Calculated properties

Task: estimate the LAK on r²SCAN geometries result for a Zn atom (bonded to 4 O at 1.89 to 2.06 Å) in underdense amorphous InGaZnO4 of density 4.75 g/cm³ (defect-free, melt-quenched sample 5) (remark: such values missed their lab check; a learned potential made the glass).
Answer: ⁶⁷Zn quadrupole coupling constant (C_Q) 26.1 MHz